Computed values

formula & space group & theory & average partial charge on cesium by Bader partitioning [e] & average partial charge on silver by Bader partitioning [e] & average partial charge on hafnium by Bader partitioning [e] & average partial charge on chlorine by Bader partitioning [e] \\
\hline
CsAgHfCl₆ & P-31c, No. 163 & r²SCAN+rVV10 & 0.90 & 0.64 & 2.52 & -0.68 \\